* amorphous InGaZnO4 (cooled at 270 K/ps), O atom (bonded to 1 In, 1 Ga and 2 Zn; 3.48 Å from the defect) at interstitial H (charge -1; as H on metal; nearest metals Zn at 1.7 Å, In at 2.0 Å, Zn at 2.1 Å, Ga at 2.7 Å and Ga at 3.4 Å): r2SCAN (remark: such values missed their lab check; a learned potential made the glass; usually not the lowest form at this charge) nuclear quadrupole coupling constant C_Q of ¹⁷O -2.23 MHz, quadrupolar asymmetry 0.70